Computed values

r2SCAN+rVV10 predicts that Al1 B3 N4 (Cm, no. 8) (under uniaxial strain of +1.6% in the [100] direction) has a volume of 8.6 A^3/atom.

PET-MAD-S 1.6 (machine-learned potential) predicts that W2TiSi2C5 (R3m) has a volume of 11.8 A^3/atom.

MACE-MPA-0 (machine-learned potential) gives Al1 O1 P1 Se3 (P1, no. 1) a volume of 25.1 A^3/atom.

DFT (r2SCAN) gives YNiAg (Cmcm) a volume of 18.8 A^3/atom.

DFT (r2SCAN) gives Ga1 N4 Sc2 Y1 (Cmmm, no. 65) (under biaxial strain of -1.6% in the (001) plane) a volume of 11.5 A^3/atom.

hybrid DFT (HSE06) predicts that Ag2 Al6 Cu1 (P-3m1, no. 164) has a volume of 17.7 A^3/atom.

DFT (PBEsol) gives Ag1 Ti1 Zr1 (I4mm, no. 107) (under uniaxial strain of +2% in the [100] direction) a volume of 18.7 A^3/atom.

DFT (r2SCAN) gives Cs1 F3 O3 Rb2 W1 (R3, no. 146) a volume of 19.7 A^3/atom.